Calculated properties

1. amorphous InGaZnO4, Ga atom (bonded to 5 O; 3.42 Å from the defect) at an O vacancy (charge +2; the missing O was bonded to 3 In and 1 Zn; nearest metals In at 2.2 Å, In at 2.4 Å, Zn at 2.5 Å, In at 2.5 Å and Zn at 3.1 Å): r2SCAN meta-GGA (remark: such values missed their lab check; a learned potential made the glass) ⁷¹Ga quadrupole coupling constant (C_Q) -22.7 MHz, asymmetry parameter of the nuclear quadrupole interaction 0.50